Computed values

Within HSE06@PBE, α-quartz-type carbon dioxide (at 9 gigapascals) is found to have a calculated lowest direct band-gap energy E_dir of 8.983 eV.

rhombohedral GaInO3 (R-3, rhombohedral) was studied in HSE06@PBE, where its calculated lowest direct band-gap energy E_dir equals 3.474 eV. When GaInO3 (β-Ga2O3 type, C2/m) is measured, the band gap is 3.3 eV (approximate).

Within PBEsol, tetragonal HfGe3O8 (P-42m, tetragonal) (keeping the HfSn3O8 lattice) (remark: doubtful: the gap is so narrow that the bands may be crossed or inverted) is found to have a calculated lowest direct band-gap energy E_dir of 0.063 eV.

Within PBEsol, CaZn3O4 (R3m) (-2.4% uniaxial strain along [11-20]) is found to have a calculated lowest direct band-gap energy E_dir of 1.007 eV.

Within revTPSS, trigonal ZrSiC2 (P3m1, trigonal) is found to have a calculated lowest direct band-gap energy E_dir of 0.722 eV.

cubic perovskite cesium calcium fluoride was studied in GW (G0W0@PBE), where its calculated lowest direct band-gap energy E_dir equals 10.40 eV.

Within r2SCAN, trigonal TiSi3C4 (P3m1, trigonal) is found to have a calculated lowest direct band-gap energy E_dir of 1.605 eV.

tetragonal TaLi2SbO6 (P4/m, tetragonal) was studied in PBE, where its calculated lowest direct band-gap energy E_dir equals 2.446 eV.

Within HSE06@PBE, monoclinic GeSi2N4 (Cc, monoclinic) (under biaxial strain of -1.5% in the (001) plane) is found to have a calculated lowest direct band-gap energy E_dir of 5.229 eV.

Within HSE06@PBE, monoclinic aluminum sulfide (Cc, monoclinic) is found to have a calculated lowest direct band-gap energy E_dir of 4.051 eV. In the lab, Al2S3 (P61) shows a band gap of 4.1 eV.

Within GLLB-SC, trigonal Ti2Si3C5 (P3m1, trigonal) is found to have a calculated lowest direct band-gap energy E_dir of 2.299 eV.

2H-silicon carbide (P6_3mc, hexagonal) (under biaxial strain of +1.5% in the (10-10) plane) was studied in HSE06@PBE, where its calculated lowest direct band-gap energy E_dir equals 5.004 eV. As measured, unstrained SiC (3C, F-43m) has a smallest direct gap of 5.8 eV (X5v-X1c critical point transition, assigned with band calculation, reflectivity).

trigonal ordered Cd0.5Hg0.5BeSe2 (P3m1, trigonal) (keeping the CdHgBe2S4 lattice) was studied in optB88-vdW, where its calculated lowest direct band-gap energy E_dir equals 0.851 eV.

Within HSE06@PBE, Ga2SeS (R3m) is found to have a calculated lowest direct band-gap energy E_dir of 2.071 eV.

Within HSE06@PBE, monoclinic ordered Ge0.5Si0.5O2 (C2, monoclinic) (-3% [001] uniaxial strain) is found to have a calculated lowest direct band-gap energy E_dir of 6.226 eV.

Within PBE, corundum-type indium oxide (R-3c, rhombohedral) (under biaxial strain of +1% in the (10-10) plane) is found to have a calculated lowest direct band-gap energy E_dir of 0.925 eV. In the lab, unstrained In2O3 (Ia-3) shows a band gap of 2.6 eV.